First-principles data

amorphous InGaZnO4 (cooled at 3 K/ps), O atom (bonded to 1 In, 1 Ga and 1 Zn; to 1 In, 1 Ga and 2 Zn without the defect; 3.39 Å from the defect) at an O vacancy (charge 0; the missing O was bonded to 1 In, 1 Ga and 2 Zn; nearest metals Zn at 1.7 Å, Ga at 1.8 Å, Zn at 2.3 Å, In at 2.4 Å and Zn at 2.9 Å) | r2SCAN (remark: such values missed their lab check; a learned potential made the glass) | C_Q (e²qQ/h) of ¹⁷O: 4.52 MHz | asymmetry parameter of the nuclear quadrupole interaction: 0.59
amorphous In-Ga-Zn-O (In:Ga:Zn = 1:3:2), O atom (bonded to 3 Ga at 1.86 to 1.89 Å), defect-free, quenched sample 1 | LAK on r²SCAN geometries (remark: such values missed their lab check; a learned potential made the glass) | C_Q (e²qQ/h) of ¹⁷O: 5.31 MHz
amorphous In2O3, O atom (bonded to 4 In; 3.73 Å from the defect) at an O vacancy holding two H (charge 0; as two H on metals; the missing O was bonded to 4 In; nearest metals In at 2.0 Å, In at 2.2 Å, In at 2.3 Å, In at 2.6 Å and In at 3.7 Å) | r2SCAN (remark: such values missed their lab check; a learned potential made the glass) | C_Q (e²qQ/h) of ¹⁷O: -2.96 MHz | asymmetry parameter of the nuclear quadrupole interaction: 0.50
amorphous In-Ga-Zn-O (In:Ga:Zn = 5:1:3), O atom (bonded to 3 In and 1 Zn; 3.34 Å from the defect) at an O vacancy (charge +2; the missing O was bonded to 3 In and 1 Zn; nearest metals In at 2.3 Å, In at 2.7 Å, Zn at 2.7 Å, In at 2.8 Å and In at 3.4 Å) | r2SCAN (remark: such values missed their lab check; a learned potential made the glass; includes a lasting rearrangement of the glass) | C_Q (e²qQ/h) of ¹⁷O: -2.84 MHz | asymmetry parameter of the nuclear quadrupole interaction: 0.54
amorphous ternary oxide containing gallium and zinc in a mole ratio of 1 to 2, O atom (bonded to 4 Zn at 1.93 to 2.02 Å), defect-free, quenched sample 2 | HSE06 on r²SCAN geometries (remark: such values missed their lab check; a learned potential made the glass) | C_Q (e²qQ/h) of ¹⁷O: -2.57 MHz
amorphous In-Ga-Zn-O (In:Ga:Zn = 1:2:1), O atom (bonded to 1 In and 3 Ga at 1.87 to 2.16 Å), defect-free, quenched sample 1 | LAK on r²SCAN geometries (remark: such values missed their lab check; a learned potential made the glass) | C_Q (e²qQ/h) of ¹⁷O: 2.49 MHz
amorphous In-Ga-Zn-O (In:Ga:Zn = 2:1:1), O atom (bonded to 1 In, 1 Ga and 1 Zn; 3.92 Å from the defect) at interstitial H (charge +1; as a hydroxyl; nearest metals Zn at 2.5 Å, In at 2.5 Å, In at 2.6 Å, Ga at 2.7 Å and In at 3.1 Å) | r2SCAN (remark: such values missed their lab check; a learned potential made the glass) | C_Q (e²qQ/h) of ¹⁷O: 5.74 MHz | asymmetry parameter of the nuclear quadrupole interaction: 0.45
amorphous In-Ga-Zn-O (In:Ga:Zn = 2:1:2), O atom (bonded to 1 In, 1 Ga and 1 Zn at 1.83 to 2.15 Å), defect-free, quenched sample 2 | LAK on r²SCAN geometries (remark: such values missed their lab check; a learned potential made the glass) | C_Q (e²qQ/h) of ¹⁷O: 4.68 MHz
amorphous In-Ga-Zn-O (In:Ga:Zn = 1:1:4), O atom (bonded to 3 Zn; 3.36 Å from the defect) at an O vacancy (charge 0; the missing O was bonded to 1 In and 3 Zn; nearest metals Zn at 1.5 Å, Zn at 1.7 Å, In at 1.9 Å, Zn at 2.5 Å and Zn at 3.6 Å) | LAK on r²SCAN geometries (remark: such values missed their lab check; a learned potential made the glass) | C_Q (e²qQ/h) of ¹⁷O: 3.61 MHz
amorphous In-Ga-Zn oxide (In:Ga:Zn = 3:1:1), O atom (bonded to 3 In and 1 Ga; 3.58 Å from the defect) at an O vacancy (charge 0; the missing O was bonded to 3 In; nearest metals In at 1.9 Å, In at 1.9 Å, In at 2.0 Å, Ga at 3.5 Å and In at 3.8 Å) | r2SCAN (remark: such values missed their lab check; a learned potential made the glass) | C_Q (e²qQ/h) of ¹⁷O: 2.52 MHz | asymmetry parameter of the nuclear quadrupole interaction: 0.61
amorphous Ga₂O₃, O atom (bonded to 3 Ga; 2.99 Å from the defect) at an O vacancy holding one H (charge +1; as H on metal; the missing O was bonded to 3 Ga; nearest metals Ga at 1.7 Å, Ga at 1.9 Å, Ga at 2.5 Å, Ga at 3.1 Å and Ga at 3.5 Å) | LAK on r²SCAN geometries (remark: such values missed their lab check; a learned potential made the glass) | C_Q (e²qQ/h) of ¹⁷O: 6.29 MHz
amorphous In-Ga-Zn oxide (In:Ga:Zn = 3:1:2), O atom (bonded to 1 In, 1 Ga and 1 Zn at 1.80 to 2.05 Å), defect-free, quenched sample 5 | LAK on r²SCAN geometries (remark: such values missed their lab check; a learned potential made the glass) | C_Q (e²qQ/h) of ¹⁷O: 4.95 MHz